DFT results

TiPdIrAu (I-4m2), on the lattice of TiPdNiAu
functional: PBEsol
DOS within ~0.2 eV of E_F: 0.486 states/eV per atom
⟨v_F⟩: 4.340 10⁵ m/s
ħω_p (directional average): 4.664 eV
ħω_p,ab: 4.204 eV
free-carrier plasma energy in the c direction: 5.469 eV
bulk resistivity × MFP, directional mean: 12.35 10⁻¹⁶ Ω m²

AuInSn (P63mc)
functional: mBEEF
DOS within ~0.2 eV of E_F: 0.443 states/eV per atom

PtAg2Cu3 (P2/m), on the lattice of NiAg2Cu3
functional: r2SCAN
DOS within ~0.2 eV of E_F: 0.294 states/eV per atom

ZrVW4 (F-43m)
functional: OFR2
DOS within ~0.2 eV of E_F: 0.616 states/eV per atom

TaAs2 (P6222), at 10 GPa
functional: MS-PBEl
DOS within ~0.2 eV of E_F: 0.489 states/eV per atom

NbTi2InB (P4/mmm)
functional: r2SCAN
DOS within ~0.2 eV of E_F: 0.690 states/eV per atom
ħω_p (directional average): 2.934 eV
ħω_p,ab: 2.754 eV
free-carrier plasma energy in the c direction: 3.264 eV
bulk resistivity × MFP, directional mean: 15.65 10⁻¹⁶ Ω m²
ρλ figure of merit for basal-plane transport: 18.21 10⁻¹⁶ Ω m²

AgZn3 (I4/mmm), on the lattice of PdZn3
functional: HSE03+SOC
DOS within ~0.2 eV of E_F: 0.231 states/eV per atom

Ti2VNi (P4/mmm)
functional: OFR2
DOS within ~0.2 eV of E_F: 1.122 states/eV per atom
⟨v_F⟩: 3.041 10⁵ m/s

BaRuFeSe6 (P312)
functional: PBEsol
DOS within ~0.2 eV of E_F: 0.560 states/eV per atom
spin polarisation near the Fermi level: 5.42 %
single-crystal elastic constant C11: 71.76 GPa
single-crystal elastic constant C12: 60.25 GPa
single-crystal elastic constant C13: 43.49 GPa
single-crystal elastic constant C33: 60.85 GPa

SrEuPt2Ge6 (Amm2)
functional: PBEsol+U+SOC
DOS within ~0.2 eV of E_F: 0.302 states/eV per atom
largest on-site spin moment: 6.687 μB
maximum on-site orbital magnetic moment (absolute value): 0.037 μB

In2Al3N3P2 (R3m)
functional: optPBE-vdW
DOS within ~0.2 eV of E_F: 0.087 states/eV per atom

BaAgGa (P4/nmm)
functional: HSEsol
DOS within ~0.2 eV of E_F: 0.522 states/eV per atom

HfTiInN (P-3m1)
functional: PBEsol
DOS within ~0.2 eV of E_F: 0.406 states/eV per atom
shear modulus (VRH average): 98.91 GPa
Young's modulus E in the Hill approximation: 243.9 GPa
single-crystal elastic constant C11: 288.6 GPa
single-crystal elastic constant C12: 87.11 GPa
single-crystal elastic constant C13: 87.28 GPa

Ta2NbWC3 (R3m)
functional: r2SCAN
DOS within ~0.2 eV of E_F: 0.340 states/eV per atom

HfMoSe2Te2 (P-6m2)
functional: rVV10+SOC
DOS within ~0.2 eV of E_F: 0.429 states/eV per atom

SrGa2Bi (P4/mmm), on the lattice of SrSn2Bi
functional: WC
DOS within ~0.2 eV of E_F: 0.424 states/eV per atom

TaPt2Ni (I4/mmm)
functional: HISS
DOS within ~0.2 eV of E_F: 0.288 states/eV per atom
⟨v_F⟩: 7.204 10⁵ m/s

SrCa2LaRu (P4/mmm)
functional: HISS
DOS within ~0.2 eV of E_F: 0.757 states/eV per atom

Ag3Zn (I4/mmm)
functional: PBEsol
DOS within ~0.2 eV of E_F: 0.272 states/eV per atom
⟨v_F⟩: 13.28 10⁵ m/s

Nb2CuCS2 (P3m1)
functional: HSE06
DOS within ~0.2 eV of E_F: 0.178 states/eV per atom

Ta5Rh (C2/m)
functional: LDA
DOS within ~0.2 eV of E_F: 0.596 states/eV per atom

InB2P2Sb (P3m1), on the lattice of GaB2P2Sb
functional: PBEsol
DOS within ~0.2 eV of E_F: 0.174 states/eV per atom

Hf4InPtN2 (P-6m2)
functional: PBEsol+SOC
DOS within ~0.2 eV of E_F: 0.493 states/eV per atom

ZrNbCr4 (F-43m)
functional: LDA
DOS within ~0.2 eV of E_F: 0.675 states/eV per atom